- YbPd3 [Pm-3m]: r²SCAN interband ε2 (0.5 eV) 18, interband ε2 (0.75 eV) 14, interband ε2 (1 eV) 13, interband ε2 (1.25 eV) 25, interband ε2 (1.5 eV) 16, interband ε2 (2 eV) 10